Computed values

Task: estimate the r2SCAN result for monoclinic As2SbSc6Te3 [C2/m].
Answer: quadrupole coupling size (As) 7.94 MHz and highest NQR line (As) 3.98 MHz